Simulation summary

Q: What does r2SCAN give for Cr1 Mo3 (Pm3̄n)?
A: The unit-cell parameter a is 4.908 Å.

Q: What does r2SCAN give for monoclinic NiCo₂Se₄?
A: The unit-cell parameter a is 12.11 Å, the lattice parameter b is 3.536 Å, the unit-cell parameter c is 6.110 Å, the density ρ is 7.151 g/cm^3, the average nearest-neighbor distance ⟨dNN⟩ is 2.377 Å and the β (conventional cell) is 119.0 deg.